Simulation summary

Sc₃CS₂ (space group P-3m1, trigonal) | r²SCAN | bulk modulus: 119 GPa
RbIr₂B₂ (rubidium iridium boride) (space group I4/mmm, tetragonal) | r²SCAN | bulk modulus: 74 GPa
MnFeO₃ (manganese iron oxide) (space group P-1, triclinic) | r2SCAN+U | bulk modulus: 189 GPa
Sn₃SeS₂ (space group Pnma, orthorhombic) | r2SCAN+rVV10 | bulk modulus: 32 GPa
ScHf₂ZrC₄ (scandium hafnium zirconium carbide) (space group R-3m, rhombohedral) | r²SCAN | bulk modulus: 215 GPa
ordered Sn₀.₅Ge₀.₅O₂ (space group P2/c, monoclinic) | r²SCAN | bulk modulus: 228 GPa
Pt₈AsS₁₅ (space group P2/m, monoclinic) | r²SCAN | bulk modulus: 47 GPa
AlSi₈As (space group Pmn2₁, orthorhombic) | r2SCAN+rVV10 | bulk modulus: 93 GPa
Mg₂Ge₃O₈ (space group C2/m, monoclinic) | r²SCAN | bulk modulus: 161 GPa
Cu₃Mg₂SbO₆ (space group R-3c, rhombohedral) | r²SCAN | bulk modulus: 131 GPa
DyNiCuSi₂ (dysprosium nickel copper silicide) (space group P4/nmm, tetragonal) | r²SCAN | bulk modulus: 140 GPa
BiIrS (bismuth iridium sulfide) (space group P2₁3, cubic) | r2SCAN+rVV10 | bulk modulus: 144 GPa
LiInS₂ (lithium indium sulfide) (space group I4₁/amd, tetragonal) | r²SCAN | bulk modulus: 53 GPa
La₂AsCl₂ (space group R-3m, rhombohedral) | DFT-LDA | bulk modulus: 31 GPa
LuPtSn intermetallic (space group F-43m, cubic) | DFT-LDA | bulk modulus: 120 GPa
Cu₂AuTaTe₄ (copper gold tantalum telluride) (space group P-3m1, trigonal) | r2SCAN+rVV10 | bulk modulus: 73 GPa